First-principles data

* MnF₃ (C2/c), two-up, two-down spin sequence: PBEsol maximum site-projected spin moment 3.598 μ_B, energy relative to the solution from a ferromagnetic initial guess 73.20 meV per Mn atom; vs experimental value: MnF3 (monoclinic, C2/c): ordered moment 4 μB (for Mn, 4.2 K)
* HfTi₂Ga₄ (Immm), at 8 GPa: vdW-DF computed bandgap 0.0 eV
* BiSbOSe₂ (Cmc2₁): PBEsol harmonic average of the effective mass of holes over crystal directions 0.457 m0
* SrHg₂InBi (C2/m): vdW-DF ΔEf -0.4 eV per atom
* VRuCoNi (Pmmm): PBEsol a-axis lattice constant 3.517 Å, cell parameter along the b axis 3.573 Å, length of lattice vector c 3.666 Å, D_calc 9.722 g cm⁻³, mean nearest-neighbour (NN) spacing 2.507 Å
* CrSi (P2₁/c): r2SCAN mean distance between the chromium site and the 13 closest atoms 2.605 Å
* TiSTe (P3m1): LDA density of states within about 0.2 eV of the Fermi energy 0.461 states/eV per atom
* Hf3Zr3GeSi2 (P-62m), +1% biaxial strain in the (11-20) plane: HSE06 volume per atom 20 A^3/atom
* Ga₅NAs₃Sb (R3m): PBEsol ΔEf -0.1 eV per atom
* HfRh5 (Cmmm), on the lattice of TiRh5: r2SCAN density of states within about 0.2 eV of the Fermi energy 0.997 states/eV per atom
* Zn₃STe₂ (I2₁2₁2₁): PET-OMat-S (machine-learned potential) bulk modulus K 53 GPa
* CH₄N₂O (P2₁2₁2), at 1 GPa: vdW-DF3-opt2 volume per atom 8 A^3/atom
* Li2RaTiSe4 (I-42m): PBEsol (remark: without LO-TO splitting) highest Γ-point phonon frequency 332 1/cm
* HfTaO₄ (P4̄2₁m): HSEsol computed bandgap 0.0 eV
* Zr₆Zn₇ (R3̄m): PBEsol elastic tensor component C33 197.3 GPa, elastic tensor component C44 56.39 GPa, isotropic Poisson ratio (VRH) 0.279, longitudinal wave speed cL in a polycrystal 5.055 km s⁻¹, transverse sound velocity vt of the polycrystalline aggregate 2.800 km s⁻¹, ΘD (elastic) 360.0 K
* CsNaBi₂Ti₄O₁₂ (Amm2), -1.5% biaxial strain parallel to (001), zero out-of-plane strain: r2SCAN (remark: doubtful) harmonic average of the effective mass of holes over crystal directions 1.468 m0